Q: What does r²SCAN give for Zn2GaPN4 (I-4) (at 600 K)?
A: The third-order anharmonic force in classically sampled thermal configurations as a percent of the harmonic force is 18, the Γ_4ph as a percentage of Γ_total for heat-carrying phonons is 8 and the tunnelling contribution as a percentage of thermal conductivity is 1.

Q: What does r2SCAN+U give for AlVAsO6 (P42nm) (at 600 K)?
A: The third-order anharmonic force in classically sampled thermal configurations as a percent of the harmonic force is 16, the Γ_4ph as a percentage of Γ_total for heat-carrying phonons is 5 and the tunnelling contribution as a percentage of thermal conductivity is 10.

Task: estimate the r2SCAN+U result for HTB-FeF3 (Cmcm) (at 300 K).
Answer: third-order anharmonic force in classically sampled thermal configurations as a percent of the harmonic force 19, Γ_4ph as a percentage of Γ_total for heat-carrying phonons 14 and tunnelling contribution as a percentage of thermal conductivity 20

Q: What does r2SCAN+rVV10 give for zinc-blende ZnTe (calculated at 300 K)?
A: The third-order anharmonic force in classically sampled thermal configurations as a percent of the harmonic force is 22, the Γ_4ph as a percentage of Γ_total for heat-carrying phonons is 26 and the tunnelling contribution as a percentage of thermal conductivity is 1.